diamond cubic Si (space group Fd-3m), Ga on Si's site next to interstitial Mn, charge +1, spin 5/2, about C3v symmetry, nucleus: Mn with 1 Ga at 2.47 Å and 9 Si at 2.52 to 2.82 Å, part of the defect and with the most spin / HSE06 hybrid DFT (remark: not checked against measurements) / quadrupole coupling eQVzz/h of ⁵⁵Mn -11.7 MHz / field-gradient asymmetry η 0.00
gallium(III) nitride (GaN), defect pair of a lithium interstitial and a manganese atom occupying a gallium lattice site, charge +1, spin 2, about C1 symmetry, nucleus: Mn with 4 N at 1.91 to 2.13 Å and 1 Li at 2.35 Å, part of the defect and with the most spin / r²SCAN on HSE06 geometries (remark: not checked against measurements) / quadrupole coupling eQVzz/h of ⁵⁵Mn -48.9 MHz